Computed values

When HF-induced splitting of Si(GeH3)(OH)2-GeH3 (SiGe model cluster) at its Si–Ge bond under aqueous conditions (6 added explicit waters, c(etchant) = 1 mol/L, along the associative path) is calculated with LC-ωPBE-D3(BJ)/SMD//B3LYP-D4 (remark: this method missed its lab check; the change with temperature is unreliable; ωB97M-V's barriers for Ge and SiGe are far above those from measured etch rates), the log10 of the reaction rate per bond in 1/s from the Eyring equation at 80 °C with 1 M etchant is 1.2. We ran DLPNO-CCSD(T)/CBS//B3LYP-D4 plus ωB97M-V/SMD solvation on the oxidation of the Si–Si bond in the silicon cluster model SiF3-SiH2SiH3 by HO2⁻ in aqueous solution (stepwise oxidative pathway, 1 M etchant, 3 added explicit waters) (remark: this method missed its lab check; the change with temperature is unreliable; another path, with a much lower barrier, may be taken instead) and found that its log10 of the reaction rate per bond in 1/s from the Eyring equation at 80 °C with 1 M etchant is 1.4. We ran PBE0-D3(BJ)/SMD//B3LYP-D4 on the aqueous cleavage of the Si-N bond of SiH(OH)2-NHSiH3 (a cluster model of silicon nitride) by HO2⁻ (keeping its O-O bond) (3 further explicit waters, etchant at 1 mol/L, associative path) (remark: this method missed its lab check; the change with temperature is unreliable; ωB97M-V's Si-N barriers are far below those from measured etch rates) and found that its log10 of the reaction rate per bond in 1/s from the Eyring equation at 80 °C with 1 M etchant is 6.9. We ran ωB97M-V/C-PCM//B3LYP-D4 on HF2⁻ attack on a Sn(OH)-OSnOH cluster representing SnO with Sn–O bond rupture in aqueous medium (3 additional explicit waters, etchant concentration 1 mol/L, via initial coordination of the entering group to the metal) (remark: this method missed its lab check; the change with temperature is unreliable; rough, as its top isn't a saddle; the metal has fewer neighbors than in many solids, so may react far more easily than its film; the metal may hold too few waters; ωB97M-V's barriers on metals are below measured ones; forms with a further bridge, which can be much lower, were left out) and found that its log10 of the reaction rate per bond in 1/s from the Eyring equation at 80 °C with 1 M etchant is 7.5. When HF2⁻ attack on a Si(GeH3)(OH)2-GeH3 cluster representing SiGe with Si–Ge bond rupture in aqueous medium (4 added explicit waters, c(etchant) = 1 mol/L, along the associative path) is calculated with ωB97M-V/C-PCM//B3LYP-D4 (remark: this method missed its lab check; the change with temperature is unreliable; ωB97M-V's barriers for Ge and SiGe are far above those from measured etch rates), the log10 of the reaction rate per bond in 1/s from the Eyring equation at 80 °C with 1 M etchant is 5.6. We ran LC-ωPBE-D3(BJ)/SMD//B3LYP-D4 on the aqueous reaction of water with the SiCN model cluster Si(NH2)3-N(CH3)SiH3 that breaks the Si–N bond (extra explicit H2O: 3, medium: pure water, mechanism: associative) (remark: this method missed its lab check; the change with temperature is unreliable; ωB97M-V's Si-N barriers are far below those from measured etch rates) and found that its log10 of the pseudo-first-order Eyring rate constant per bond in s⁻¹ at 80 °C in pure water is -0.5. When the aqueous cleavage of the Si-O bond of SiF-O at a corner of the prism Si6O9, on the edge between its two triangles, whose other corners bear H (a cluster model of SiO2) by water (helped by H3PO4) (3 further explicit waters, etchant at 1 mol/L, associative path) is calculated with LC-ωPBE-D3(BJ)/SMD//B3LYP-D4 (remark: this method missed its lab check; the change with temperature is unreliable), the log10 of the reaction rate per bond in 1/s from the Eyring equation at 80 °C with 1 M etchant is 1.9 and the log10 of the reaction rate per bond in 1/s from the Eyring equation at 160 °C with 1 M etchant is 1.9. We ran r2SCAN-D4/SMD//B3LYP-D4 on aqueous-phase rupture of the Si–O linkage in Si(OSiH3)(OH)F-OSiH3, a cluster mimicking SiO2, by HF2⁻ in the presence of NH4⁺ (3 extra explicit H2O, [preassociated etchant] = 1 M, associative mechanism) (remark: this method missed its lab check; the change with temperature is unreliable) and found that its log₁₀(k_TST/s⁻¹) per bond (80 °C, [preassociated etchant] = 1 M) is 6.0.